Q: What does r2SCAN give for an O atom (neighbours Ga at 1.86 Å (which has 4 O), Ga at 1.90 Å (4 O), Zn at 2.03 Å (4 O), Zn at 2.27 Å (4 O)) in InGaZnO4 in a low-density amorphous state at 5.24 g/cm³ (defect-free, quenched sample 7) (remark: not checked against measurements; a learned potential made the glass)?
A: The initial-state O 1s binding-energy shift (relative to its element's mean in the defect-free film) is 0.63 eV.

Q: What does r2SCAN+rVV10 give for wurtzite ZnO with Mg on 25% of the cation sites (stress-free, one quasi-random Zn36Mg12O48 cell, uniform polarization reversal through the layered hexagonal structure)?
A: The volume per cation site (at the transition state) is 22.48 Å³, the c/a ratio (at the transition state) is 1.321 and the calculated band gap (at the transition state) is 1.9 eV.

Task: estimate the PBEsol on HSE06 geometries result for a Sc_Si center in alpha-quartz SiO2 (charge 0, spin 1/2, about C1 symmetry, nucleus: Si with 4 O at 1.59 to 1.63 Å, 4.18 Å from the atom with the most spin) (remark: HSE06, which gave the structure, may spread the hole too far; the isotropic part lacks core polarization).
Answer: isotropic ²⁹Si hyperfine coupling a 7.09 MHz and axial ²⁹Si hyperfine coupling b (A∥ = a + 2b) -0.56 MHz

Q: What does TASK give for an O vacancy with added 2 H near the interface of amorphous Al2O3 on β-Ga2O3(-201) (1.1 Å into the β-Ga2O3 from interface 1) (remark: one site in one model; the passivant doesn't stay bonded at the defect; includes a wider rearrangement of the stack; the same calculation in HSE06 missed its lab check)?
A: The transition level above valence band of β-Ga2O3 (+4/+2) is 1.33 eV.